DFT results

We ran r²SCAN, Reuss's bound at 300 K on TaTiLuO$_6$ (Pna2$_1$, No. 33) and found that its bulk modulus in the Reuss approximation at room temperature from the r2SCAN meta-GGA is 191.8 GPa.